* zinc metasilicate (ZnSiO$_3$) in R3m, (11$\bar{2}$0)-oriented surface, 9.4 Å thick: MACE-MPA-0+D3(BJ) (machine-learned potential) surface energy 0.12 J/m²
* Cs$_2$Li$_2$TiSe$_4$ in C222: hybrid DFT (HSE06) median energy of the optical transitions 6.702 eV
* copper indium ditelluride (CuInTe$_2$) in Pmn2$_1$, (100)-oriented surface, 11.0 Å thick: DFT-PBEsol electron affinity 4.13 eV
* (110)-oriented FeRhPdZn surface in F$\bar{4}$3m, 8.4 Å thick: DFT-PBEsol work function 4.83 eV
* Na2ZnPH in P21/m: HISS calculated band gap 2.51 eV
* (10$\bar{1}$0)-oriented Mg$_2$Pd$_3$Sn surface in P$\bar{3}$m1, 11.7 Å thick: r2SCAN+D3(BJ) density of states within about 0.2 eV of the Fermi level 0.352 states/eV per atom
* α-diarsenic tritelluride in C2/m, Bi replacing Te (site 1 of 3), with 5.56% bismuth: rVV10 calculated gap between filled and empty levels 0.000 eV
* wurtzite CdS in P63mc, Mo substituting for Cd, 1 in 18: DFT (r2SCAN) (remark: doubtful) net spin moment of the cell 0.250 μB, largest spin moment on one atom 0.183 μB
* zirconium monogermanide (ZrGe) in Pnma, (110)-oriented surface, 3.4 Å thick: PET-OMat-S (machine-learned potential) surface energy 1.48 J/m²
* (100)-oriented Co$_4$Ni$_3$ surface in Immm, 6.1 Å thick: DFT (r2SCAN) work function 4.42 eV
* Cd2SnSiP4 in I-4: DFT (r2SCAN) volume 23.3 Å³ per atom
* ordered CaIn$_{0.5}$Ga$_{0.5}$N in P4mm: MVS density of states within about 0.4 eV of the Fermi level 0.095 states/eV per atom